Computed values

Calculations on In4LaCa (No. 44) with DFT-LDA yield an electronic DOS in a window of about ±0.2 eV centered on the Fermi energy of 0.574 states/eV per atom.